First-principles data

## additional O atom in a-Ru72B28, average over structural realizations
DFT-r2SCAN results
remark: not checked against measurements; an unconverged hop may be higher; leaves out a cell with no converged saddle; a learned potential made the glass
zero-point correction to the activation energy of permeation (from triplet O2 gas): 0.02 eV